Computed values

* the aqueous cleavage of the Zr-O bond of Zr(OH)3-OZr(OH)3 (a cluster model of ZrO2) by HF, 3 further explicit waters, etchant at 1 mol/L, a path on which the metal first binds the new group: LC-ωPBE-D3(BJ)/SMD//B3LYP-D4 (remark: this method missed its lab check; the metal has fewer neighbors than in many solids, so may react far more easily than its film; the metal may hold too few waters; ωB97M-V's barriers on metals are below measured ones; forms with a further bridge, which can be much lower, were left out) overall free-energy barrier ΔG‡ (25 °C, largest climb from the reactants or any earlier minimum) 54.1 kJ/mol, log10 of the Eyring rate constant per bond (s⁻¹) at 25 °C and 1 M etchant 3.3
* the aqueous cleavage of the Si-C bond of Si(OSiH3)3-CH3 (a cluster model of a low-k organosilicate) by two HF, 3 further explicit waters, etchant at 1 mol/L, its parts already together, an alternative to the lowest path found, associative path: PBE0-D3(BJ)/SMD//B3LYP-D4 (remark: this method missed its lab check) overall free-energy barrier ΔG‡ (25 °C, largest climb from the reactants or any earlier minimum) 183.7 kJ/mol
* Ge-Si scission by HO2⁻(aq) (no O-O scission in the anion, SiGe modeled as the cluster Ge(SiH3)(OH)2-SiH3), 3 additional explicit water molecules, 1 M etchant, associative pathway, not the lowest path found: r2SCAN-D4/SMD//B3LYP-D4 (remark: this method missed its lab check; rough, as a constrained structure stands in for a saddle; ωB97M-V's barriers for Ge and SiGe are far above those from measured etch rates) overall free-energy barrier ΔG‡ (25 °C, largest climb from the reactants or any earlier minimum) 79.1 kJ/mol
* Si-N cleavage reaction in silicon nitride wet etching by aqueous OH⁻ (model cluster Si(NH2)2F-NHSiH3), 1 further explicit water, etchant at 1 mol/L, associative path: DLPNO-CCSD(T)/CBS//B3LYP-D4 plus ωB97M-V/SMD solvation (remark: this method missed its lab check; with so few waters the separated reactants lie too high, so the etchant seems too reactive; ωB97M-V's Si-N barriers are far below those from measured etch rates) overall free-energy barrier ΔG‡ (25 °C, largest climb from the reactants or any earlier minimum) 43.4 kJ/mol, log10 of the Eyring rate constant per bond (s⁻¹) at 25 °C and 1 M etchant 5.2
* the aqueous cleavage of the Si-N bond of Si(OSiH3)3-NHSiH3 (a cluster model of silicon oxynitride) by acid hydrolysis with H3O⁺, 3 further explicit waters, etchant at 1 mol/L, an alternative to the lowest path found, associative path: r2SCAN-D4/SMD//B3LYP-D4 (remark: this method missed its lab check; ωB97M-V's Si-N barriers are far below those from measured etch rates) overall free-energy barrier ΔG‡ (25 °C, largest climb from the reactants or any earlier minimum) 58.0 kJ/mol
* the aqueous oxidation of the Si-Si bond of Si(OH)3-SiH3 (a cluster model of silicon) by HO2⁻, 6 further explicit waters, etchant at 1 mol/L, multistep oxidation: ωB97M-V/SMD//B3LYP-D4 (remark: this method missed its lab check) overall free-energy barrier ΔG‡ (25 °C, largest climb from the reactants or any earlier minimum) 39.6 kJ/mol, log10 of the Eyring rate constant per bond (s⁻¹) at 25 °C and 1 M etchant 5.9, log k2 (Eyring, per bond, k2 in M⁻¹ s⁻¹, 25 °C, infinite dilution) 7.5
* aqueous oxidation of the Si-Si bond of Si(OSiH3)(SiH3)2-SiH3 (a cluster model of silicon under its native oxide) by peracetic acid, 3 additional explicit water molecules, 1 M etchant, stepwise oxidation: LC-ωPBE-D3(BJ)/SMD//B3LYP-D4 (remark: this method missed its lab check) overall free-energy barrier ΔG‡ (25 °C, largest climb from the reactants or any earlier minimum) 114.2 kJ/mol, log10 of the Eyring rate constant per bond (s⁻¹) at 25 °C and 1 M etchant -7.2
* aqueous Si–N bond cleavage in SiH(OH)2-NHSiH3 (Si3N4 cluster model) by H2O with the assistance of H3PO4, 3 extra explicit H2O, [etchant] = 1 M, associative pathway: LC-ωPBE-D3(BJ)/SMD//B3LYP-D4 (remark: this method missed its lab check; ωB97M-V's Si-N barriers are far below those from measured etch rates) overall free-energy barrier ΔG‡ (25 °C, largest climb from the reactants or any earlier minimum) 45.2 kJ/mol, log10 of the Eyring rate constant per bond (s⁻¹) at 25 °C and 1 M etchant 4.9
* the aqueous cleavage of the Zr-O bond of Zr(OH)2F-OZr(OH)3 (a cluster model of ZrO2) by acid hydrolysis with H3O⁺, 3 further explicit waters, etchant at 1 mol/L, hydrolysis: r2SCAN-D4/SMD//B3LYP-D4 (remark: this method missed its lab check; the metal has fewer neighbors than in many solids, so may react far more easily than its film; the metal may hold too few waters; ωB97M-V's barriers on metals are below measured ones; forms with a further bridge, which can be much lower, were left out) overall free-energy barrier ΔG‡ (25 °C, largest climb from the reactants or any earlier minimum) 54.1 kJ/mol, log10 of the Eyring rate constant per bond (s⁻¹) at 25 °C and 1 M etchant 3.3
* aqueous cleavage of the Si-O bond of Si(OH)3-OAs(OH)2 (a cluster model of arsenic-doped oxide) by water, extra explicit H2O: 3, medium: pure water, path: associative, not the lowest found: PBE0-D3(BJ)/SMD//B3LYP-D4 (remark: this method missed its lab check) overall free-energy barrier ΔG‡ (25 °C, largest climb from the reactants or any earlier minimum) 76.3 kJ/mol
* HF-aided breaking of the Si-Si bond by H2O under aqueous conditions in silicon modeled as the cluster Si(SiH3)(OH)2-SiH3, with 3 extra water molecules treated explicitly, 1 mol L⁻¹ etchant, direct pathway involving no adduct: ωB97M-V/SMD//B3LYP-D4 (remark: this method missed its lab check) overall free-energy barrier ΔG‡ (25 °C, largest climb from the reactants or any earlier minimum) 99.2 kJ/mol, log10 of the Eyring rate constant per bond (s⁻¹) at 25 °C and 1 M etchant -4.6, log k2 (Eyring, per bond, k2 in M⁻¹ s⁻¹, 25 °C, infinite dilution) -4.6
* Ge–Si bond oxidation in Ge(OH)3-SiH3 (SiGe model cluster) by aqueous HO2⁻, 3 additional explicit water molecules, 1 M etchant, stepwise oxidation: ωB97M-V/C-PCM//B3LYP-D4 (remark: this method missed its lab check; ωB97M-V's barriers for Ge and SiGe are far above those from measured etch rates) overall free-energy barrier ΔG‡ (25 °C, largest climb from the reactants or any earlier minimum) 84.8 kJ/mol, log10 of the Eyring rate constant per bond (s⁻¹) at 25 °C and 1 M etchant -2.1